DFT results

[PBE+D3(BJ)] orthorhombic InGaAl2As2Sb2 [Fmm2, orthorhombic]: Hill-averaged shear modulus GH = 30.96 GPa, modulus of elasticity (Hill average) = 78.59 GPa, maximum phonon frequency at Γ (simulation cell) = 337.7 1/cm, mixing energy relative to GaAlAsSb and InAlAsSb in the Pmm2 structure = -0.942 meV per atom
[HSE06@PBE] orthorhombic ZrSSe(110) surface [Imma, orthorhombic], thickness t = 5.3 Å: calculated Eg = 2.18 eV; vs measured: ZrSSe (P-3m1): band gap 1.46 eV (single crystal, n-type, approximate)
[PBE] tetragonal InGa2PAs2(100) surface [I-4m2, tetragonal], thickness t = 8.1 Å: ionization potential = 4.89 eV
[PBE+D3(BJ)] monoclinic W2MoS4Se2 [Cm, monoclinic], two-dimensional crystal, thickness 1 layer: E_form = -0.76 eV/atom